Calculated properties

[r2SCAN] SrSi2B2O8 [Pnma], (001) surface: E_surf = 0.90 J m-2
[r2SCAN] HfNiGa [P6̄2m], (202̄1) face, non-spin-polarized: E_surf = 2.14 J m-2
[r2SCAN] L21 AgAuZn₂, (100) face: E_surf = 1.00 J m-2
[r2SCAN+rVV10] Ag2AlBSe4 [I-4], (103) surface: E_surf = 0.56 J m-2